{"compound": "Hf₃AlN", "space_group": "Cmcm, no. 63", "system": "Mo_Hf defect (14-fold site), 1 out of 18", "method": "DFT (r2SCAN)", "lattice constant a [Å]": 3.289, "lattice constant b [Å]": 11.36, "lattice constant c [Å]": 8.780, "mean distance from the doped site to its 2 nearest neighbours [Å]": 2.227, "change in volume per atom [%]": -1.255}
{"compound": "VPd₈", "space_group": "I4/mmm, no. 139", "system": "Au_Pd defect (next to 10 Pd and 2 V), 1 out of 24", "method": "DFT (r2SCAN)", "lattice constant a [Å]": 8.257, "lattice constant c [Å]": 3.882, "mean distance from the doped site to its 12 nearest neighbours [Å]": 2.767, "change in volume per atom [%]": 0.722}
{"compound": "ordered GaAs₀.₅Sb₀.₅", "space_group": "P1, no. 1", "method": "DFT (r2SCAN)", "lattice constant a [Å]": 4.179, "lattice constant b [Å]": 7.217, "lattice constant c [Å]": 14.45}
{"compound": "LuAuAl", "space_group": "P31m, no. 157", "system": "In_Al defect, 1 out of 9", "method": "DFT (r2SCAN)", "lattice constant a [Å]": 7.181, "lattice constant c [Å]": 4.042, "mean distance from the doped site to its 12 nearest neighbours [Å]": 3.079, "change in volume per atom [%]": 1.170}